Calculated properties

Within r2SCAN+rVV10, Ac7BaSb5Te2Se (P4/mmm) is found to have a magnetic moment of 0.00 μB/atom.

Pt2BaO4 (P-1) was studied in r2SCAN meta-GGA, where its magnetic moment equals 0.01 μB/atom.

AlGa2Mn5 (I4/mmm) was studied in r2SCAN meta-GGA, where its magnetic moment equals 0.00 μB/atom.

Within HSEsol, AgTi3Se6 (P-31m) (remark: the magnetic order is undecided) is found to have a magnetic moment of 0.00 μB/atom.

Al3Mn2Si2 (Cm) was studied in r2SCAN meta-GGA, where its magnetic moment equals 0.00 μB/atom.

Within HSE06 hybrid DFT, gallium tantalate (C2/m) is found to have a magnetic moment of 0.00 μB/atom.

TiAlAcSrO6 (F-43m) was studied in HSE06 hybrid DFT, where its magnetic moment equals 0.00 μB/atom.

Within optB86b-vdW, MgNa2SbBr (P4/nmm) is found to have a magnetic moment of 0.00 μB/atom.

RuZn3 (I4/mmm) was studied in r2SCAN meta-GGA, where its magnetic moment equals 0.00 μB/atom.

Cd7Mg16GeSe8S16 (Pm) was studied in HSEsol, where its magnetic moment equals 0.00 μB/atom.

CoNi3Pd2 (C2/m) was studied in r2SCAN meta-GGA, where its magnetic moment equals 0.83 μB/atom.

Within r2SCAN+rVV10, MoSiN3H (R3m) is found to have a magnetic moment of 0.00 μB/atom.

Sc3Ti13C8 (Pm-3m) was studied in r2SCAN meta-GGA (remark: the magnetic order is undecided), where its magnetic moment equals 0.14 μB/atom.

Within HSE06 hybrid DFT, manganese metagermanate (C2/c) is found to have a magnetic moment of 0.00 μB/atom.

Within HSE06 hybrid DFT, Y5Tl3O12 (R-3) is found to have a magnetic moment of 0.00 μB/atom.

MgBaTe2 (Pnma) was studied in r2SCAN meta-GGA, where its magnetic moment equals 0.00 μB/atom.

Within r2SCAN meta-GGA, Pd3YBa2 (Cmcm) is found to have a magnetic moment of 0.00 μB/atom.

Zr3YON3 (Pm-3m) was studied in r2SCAN meta-GGA, where its magnetic moment equals 0.00 μB/atom.

CoNiSb2 (P-3m1) was studied in r2SCAN meta-GGA (remark: the magnetic order is undecided), where its magnetic moment equals 0.00 μB/atom.

Al3Ir8Fe3Li2 (Pm-3m) was studied in r2SCAN meta-GGA, where its magnetic moment equals 0.77 μB/atom.

Al4PbBaB4O14 (Amm2) was studied in r2SCAN meta-GGA, where its magnetic moment equals 0.00 μB/atom.

Within r2SCAN+rVV10, W9Se6S11 (C2/m) is found to have a magnetic moment of 0.00 μB/atom.

Within HSE06 hybrid DFT, Rb3BO4 (P21/c) is found to have a magnetic moment of 0.00 μB/atom.

Within r2SCAN+rVV10, Ca4PBr5 (C2/m) is found to have a magnetic moment of 0.00 μB/atom.

VCuO3 (R3c) was studied in r2SCAN+U, where its magnetic moment equals 0.00 μB/atom.

Within r2SCAN+rVV10, BiAgP2S6 (P21) is found to have a magnetic moment of 0.00 μB/atom.

Ba2TeO5 (Pnma) was studied in r2SCAN meta-GGA, where its magnetic moment equals 0.00 μB/atom.

Within r2SCAN+rVV10, GaMg2AgSe4 (I-42m) is found to have a magnetic moment of 0.00 μB/atom.

ZnI2 (I41/acd) was studied in r2SCAN+rVV10, where its magnetic moment equals 0.00 μB/atom.

CdTa2C (P-3m1) was studied in DFT (PBEsol), where its magnetic moment equals 0.00 μB/atom.

Within r2SCAN meta-GGA, Pt3Ni5O12 (P1) (remark: the magnetic order is undecided) is found to have a magnetic moment of 0.20 μB/atom.

Bi3O4I (P4/mmm) was studied in r2SCAN+rVV10, where its magnetic moment equals 0.00 μB/atom.